Within HSE, O vacancy in the vicinity of the a-HfO2/a-La2O3 interface (distance to interface 2 = 0.4 Å, in a-La2O3, nearest neighbors 1 × Hf, 3 × La) (remark: one site in one model; the defect moves or rebonds away from this site; a lower structure may be missing; this method missed its lab check) is found to have an ε(+2/+1) − E_VBM, a-La2O3 of 3.29 eV, a (+2/+1) charge transition level below the CBM of amorphous La2O3 of 1.43 eV, an ε(+2/+1) − E_VBM, a-HfO2 of 4.03 eV and a (+2/+1) charge transition level below the CBM of amorphous HfO2 of 1.52 eV.

Within HISS, an O vacancy near the interface of amorphous La2O3 on amorphous SiO2 (2.4 Å into the amorphous La2O3 from interface 1, at a site bonded to 3 La) (remark: one site in one model; the glass itself may hold the carrier; not converged with the cell's size; a broken-symmetry spin state; the same calculation in HSE06 missed its lab check) is found to have an ε(-1/-2) − E_VBM, a-La2O3 of 5.24 eV.